{"formula": "electron-impact dissociative attachment of SiH2(C2H4) gas forming SiH(C2H4) and H⁻", "xc": "CCSD(T)//ωB97X-D3(BJ)", "remark": "not checked against measurements", "0 K thermochemical threshold energy [eV]": 3.18}
{"formula": "bare cubic TaN(100), distorted", "case": "Cl atom (bonded to Ta of the surface) of reacted SiH2Cl2 (split into ClH2Si (on Ta) and Cl (on Ta)), coverage 0.65 per nm²", "xc": "RPBE ΔSCF on r2SCAN+rVV10 geometries", "remark": "its lab check passed, but had no case like this; the thin slab distorts; the surface is metastable, as it has a lower form; the slab is probably too thin, so it may be 0.4 eV off; other products may be lower", "Cl 2p3/2 core-level binding energy (CLBE, Fermi-level reference, aligned to one measured peak) [eV]": 198.46}
{"formula": "monoclinic Al7GaN8", "sg": "No. 8", "case": "substitutional Ru impurity at the Ga site (Ru_{Ga}), chemically ordered alloy", "xc": "r2SCAN", "Bader charge of the Ru atom in charge state +3 [e]": 1.63, "Bader charge of the Ru atom in charge state +2 [e]": 1.45, "Bader charge of the Ru atom in charge state +1 [e]": 1.24, "Bader charge of the Ru atom in charge state 0 [e]": 1.02, "Bader charge of the Ru atom in charge state -2 [e]": 0.33}
{"formula": "monoclinic HfO2", "sg": "No. 14", "case": "Ta interstitial (Ta_{i}), charge +1, atom: O with 1 Ta at 2.08 Å and 3 Hf at 2.12 to 2.19 Å, 2.1 Å from the defect", "xc": "HSE06 ΔSCF on r2SCAN geometries", "remark": "such values missed their lab check", "O 1s XPS chemical shift vs. the equivalent site in the defect-free crystal [eV]": 0.73, "O 1s core-level binding energy shift relative to the average over O sites in the perfect crystal [eV]": 0.47}
{"formula": "amorphous InGaZnO4", "case": "O atom (bonded to 1 Ga and 2 Zn; 2.93 Å from the defect) at an O vacancy holding one H (charge -1; as H on metal; the missing O was bonded to 1 In and 3 Zn; nearest metals Zn at 1.7 Å, Zn at 1.9 Å, Zn at 2.6 Å, In at 3.1 Å and Ga at 3.3 Å)", "xc": "r2SCAN", "remark": "not checked against measurements; a learned potential made the glass; metals trap two of the electrons, and in HSE06 such forms are almost never as stable as charge +1; without the cell's charged background, about 0.2 eV higher per unit of positive charge; with the core hole its sign may differ", "initial-state ΔBE(O 1s) vs. the O mean in the defect-free film [eV]": -0.43, "O 1s binding energy shift in the initial-state approximation, relative to the same atom without the defect [eV]": -0.09}
{"formula": "the reaction Ni(PF3)4(g) + SiH3CH3(g) → NiSi(s) + 4 PF3(g) + H2(g) + CH4(g)", "xc": "rev-vdW-DF2", "remark": "this method missed its lab check, putting depositions too far uphill", "ZPE-uncorrected reaction energy (electronic energies only) [eV]": 0.45, "reaction Gibbs energy at 200 °C with all gaseous species at partial pressures of 1 bar [eV]": -2.47, "reaction Gibbs energy at 300 °C with all gaseous species at partial pressures of 1 bar [eV]": -3.03, "reaction Gibbs energy at 400 °C with all gaseous species at partial pressures of 1 bar [eV]": -3.58}
{"formula": "bare, unpassivated (100) TiN", "case": "surface Ti atom (bonded to 5 N, and to O of the adsorbate; level with the adsorbate-free surface's top heavy atom; one of 2 alike) beside reacted tBuCOOH (split into C5H9O2 (on Ti) and H (on Ti)), coverage = 0.86/nm2", "xc": "r2SCAN ΔSCF on r2SCAN+rVV10 geometries", "remark": "its lab check passed, but had no case like this; its calibration, in a metal, may not carry over; other products may be lower", "Ti 2p3/2 core-level binding energy (CLBE, Fermi-level reference, aligned to one measured peak) [eV]": 455.14}
{"formula": "Si-I", "case": "substitutional Rh (Rh_{Si}), overall spin moment 0 μB when the defect charge is +1, 1 μB when it is 0", "xc": "DD-r2SCAN + one-dimensional multiphonon theory with HSE06 coupling", "remark": "other routes probably dominate; such values missed their lab check badly, and real capture can be far faster", "hole capture cross-section σp at 300 K via direct multiphonon emission, defect charge q = 0 before capture [cm²]": 1.1e-18}